the reaction cyclo[CH2CH2CH2CH2CH2CH]* → cyclo[CH2CH2CH2CH2CHCH]* + H* on Ir(100) by RPBE//rev-vdW-DF2 (remark: not checked against measurements) -> reaction energy (each species adsorbed separately) -0.44 eV
amorphous Ga-Zn-O with Ga:Zn = 2:1, Zn atom (bonded to 4 O at 1.91 to 2.12 Å), quenched structure 5, no defects by r²SCAN (remark: such values missed their lab check; a learned potential made the glass; the sign means little, as η is near 1) -> quadrupole coupling C_Q of ⁶⁷Zn -15.5 MHz, field-gradient asymmetry η 0.94
OH-terminated α-cristobalite SiO2(101) bearing 4.9 single Si–OH groups per square nanometer, N atom (in C4H13N2OV; bonded to 2 C and V; one of 2 alike) of the adsorbed product of the step O-V(NMe2)3* + H2O → O-V(NMe2)2(OH)* + HNMe2 (earlier: V(NMe2)4 binds at O-H and loses NMe2 as HNMe2), adsorbed at an areal density of 0.61/nm² by PBEsol ΔSCF on r2SCAN+rVV10 geometries (remark: not checked against measurements; the product may have lower forms) -> core-level N 1s binding-energy shift (relative to N bonded to 3 H in gaseous NH3) -1.29 eV
orthorhombic titanium disilicide (TiSi2) (space group Fddd, no. 70), randomly distributed Zr_Ti substitutional defects, Ti-site fraction 74%, overall site fraction 24.8/100 by PBEsol -> shortest distance from Ti to the nearest Ti 3.26 Å, shortest distance from Ti to the nearest Zr 3.24 Å, shortest distance from Ti to the nearest Si 2.56 Å, shortest distance from Zr to the nearest Zr 3.24 Å, shortest distance from Zr to the nearest Si 2.63 Å, shortest distance from Si to the nearest Si 2.50 Å
vacuum-separated Hf0.5Zr0.5O2 (-111) slab containing 6 cation layers and constructed from the monoclinic structure (space group P21/c), Hf and Zr in alternate planes, with 2 H2O taken up on each face, doped with 1 Ge for Hf per 44 Å² cell, dopants in the second cation layer at the face with the higher vacuum level before doping by r2SCAN on r2SCAN+rVV10 geometries (remark: the same calculation in r2SCAN+rVV10 missed its lab check) -> segregation energy from the film's middle (negative if favorable) -0.132 eV per Ge
AlN (wurtzite, overall cation-site occupancy: Mg 25%, Zr 25%, adjacent basal planes filled with dopants in turn), homogeneous ferroelectric switching via the layered hexagonal (h-BN-like) state, Al24Mg12Zr12N48 supercell, zero external stress by r²SCAN (remark: the same calculation in r2SCAN+rVV10 missed its lab check; real films switch at far lower fields) -> intrinsic coercive field from the path's steepest slope (forward) 12.1 MV/cm, intrinsic coercive field from the path's steepest slope (backward) 12.3 MV/cm
Mo diffusion along the Cu(111)/β-Si3N4(0001) coincidence interface, surface cell ratio 9:1, misorientation 0°, ε1 = -0.3% and ε2 = -0.3% in Si3N4 by PBEsol (remark: the same calculation in r2SCAN missed its lab check; an idealized interface) -> energy of the substitutional Mo above the most stable state of Mo there 0.00 eV, energy of the pair of substitutional Mo and a vacancy on Cu sites above the most stable state of Mo there 0.54 eV, energy of the Mo interstitial or interstitialcy above the most stable state of Mo there 0.41 eV
reaction of Ti(OH)2Br2 with H2O to form Ti(OH)3Br and HBr in the gas phase by r2SCAN-D4//ωB97X-D3(BJ) (remark: the same calculation in ωB97M-V missed its lab check on activation energies; the saddle lies below the separated products) -> activation enthalpy at 298 K (from separated reactants, singlet path) 7.8 kJ/mol
amorphous In-Ga-Zn oxide (In:Ga:Zn = 3:2:1), In atom (with a share of the trapped electrons; neighbours O at 2.12, 2.20, 2.21 and 2.34 Å; nearest metal Ga at 2.69 Å; 4.77 Å from the defect) at interstitial H (charge -1; as a hydroxyl; nearest metals Ga at 2.3 Å, In at 2.5 Å, Ga at 2.5 Å, In at 2.6 Å and In at 2.9 Å) by HSE06 ΔSCF on r2SCAN geometries (remark: not checked against measurements; a learned potential made the glass; metals trap two of the electrons, and in HSE06 such forms are almost never as stable as charge +1; includes a lasting rearrangement of the glass; without the cell's charged background, about 0.2 eV higher per unit of positive charge) -> core-level In 3d binding-energy shift (relative to its element's mean in the defect-free film) -0.10 eV
SiCl3 on the Si-terminated (110) surface of Mo3Si precovered with 14.8 F/nm², 1.35 nm² surface supercell by RPBE//rev-vdW-DF2 (remark: the same calculation in rev-vdW-DF2 missed its lab check on clean surfaces; the surface itself rearranges; the layer rearranges into a higher form than its reference, and a lower one may exist; the layer has a lower arrangement that the search missed; may include a further rebuilding of the surface) -> formation energy (against HCl(g), SiH4(g) and H2(g)) -0.62 eV, change in adsorption energy from the clean surface (positive if weaker) 1.94 eV
4H-silicon carbide (space group P6_3mc, no. 186), C_i-O_i associate, 4H polytype, charge -1, Cs symmetry, atom: the defect's O, with 1 C and 3 Si as neighbours by r²SCAN -> single-atom (Einstein) wavenumber (stiffest axis, with all other atoms held) 760 cm-1, single-atom (Einstein) wavenumber (middle axis, with all other atoms held) 580 cm-1, single-atom (Einstein) wavenumber (softest axis, with all other atoms held) 560 cm-1
wurtzite AlN (space group P63mc), Sc on Al's site next to a vacancy of N, charge -2, spin 1/2, about C1 symmetry, nucleus: Al with 4 N at 1.85 to 1.90 Å, 5.28 Å from the atom with the most spin by DD-PBE0 on HSE06 geometries -> quadrupole coupling eQVzz/h of ²⁷Al -3.60 MHz, net spin on the atom (in its Voronoi cell) 0.009 electrons
cubic cadmium sulfide (CdS) (space group F-43m, no. 216), (111)[1-10] shear loading, all other σij = 0 by r²SCAN -> true shear stress (at 21% shear strain) 1.87 GPa, true shear stress (at 24.5% shear strain) 2.02 GPa, true shear stress (at 28% shear strain) 2.15 GPa, true shear stress (at 31.5% shear strain) 2.26 GPa, true shear stress (at 35% shear strain) 2.29 GPa, true shear stress (at 36.8% shear strain) 2.25 GPa
3C-SiC (F-43m) with O on 6.25% of the Si sites (3.0×10²¹ cm⁻³), periodic array of neutral dopants, at the undoped r2SCAN lattice, site symmetry mm2, no spin-orbit coupling by HSE06 on r2SCAN geometries (remark: not checked against measurements) -> shift on doping of the lowest level into which the valence band edge splits (majority spin) -0.261 eV, spectral weight of the lowest level into which the valence band edge splits (majority spin) 29 %, shift on doping of the second-lowest level into which the valence band edge splits (majority spin) -0.014 eV, spectral weight of the second-lowest level into which the valence band edge splits (majority spin) 44 %, shift on doping of the third-lowest level into which the valence band edge splits (majority spin) 0.368 eV, spectral weight of the third-lowest level into which the valence band edge splits (majority spin) 16 %
hexagonal molybdenum phosphide (MoP) (space group P-6m2, no. 187), Bi impurity, chemical potentials bounded by the elemental phases or spontaneous vacancy formation, competing compounds not considered by PBEsol on r2SCAN geometries (remark: the same calculation in r2SCAN missed its lab check) -> equilibrium activation energy of diffusion by P vacancies, from its most stable site (Mo-rich) 4.08 eV, equilibrium activation energy of diffusion by P vacancies, from its most stable site (P-rich) 5.79 eV
normal Si-O bond close to the Si(001)/Si4O5N2 interface, 1.4 Å into the amorphous Si4O5N2 from interface 1, total charge 0, reaction: among the atoms of Si-O + H2, a step that breaks H-H and forms Si-H and O-H by r2SCAN+rVV10 (remark: one path at one site in one model; a more direct path may be much lower; not checked against measurements) -> energy of the transition state relative to the neutral site alone and H2 in the gas 2.65 eV